uncovered (111) face of copper, surface Cu atom (bonded to 9 Cu, and to Cl and Mo of the adsorbate; 0.1 Å above the adsorbate-free surface's top heavy atom; one of 2 alike) beside intact adsorbed MoCl5, θ = 1.14 nm⁻²; PBEsol ΔSCF on r²SCAN+rVV10 geometries (remark: its lab check passed, but had no case like this; may include a change of magnetic state); Cu 2p3/2 core-electron binding energy (CEBE) from E_F on a scale anchored to one measured line 932.74 eV; Cu 2p3/2 relative binding energy (substrate line set to zero) -0.07 eV